Simulation summary

Task: estimate the r2SCAN result for orthorhombic Sc₆RhCu₅ (Cmmm).
Answer: interband ε2 at 0.5 eV 78, interband ε2 at 0.75 eV 27, interband ε2 at 1 eV 14, interband ε2 at 1.25 eV 11, interband ε2 at 1.5 eV 9.2 and interband ε2 at 2 eV 6.9